Computed values

Within DFT-r2SCAN, GaHf₆Zn in #123 is found to have a colour CIELAB (L*) of 82, a colour CIELAB (a*) of -1, a colour CIELAB (b*) of 4 and a colour CIELAB (C*) of 5.
Within DFT-r2SCAN, AuGaMg₄ in #123 is found to have a colour CIELAB (L*) of 81, a colour CIELAB (a*) of 14, a colour CIELAB (b*) of 1 and a colour CIELAB (C*) of 14.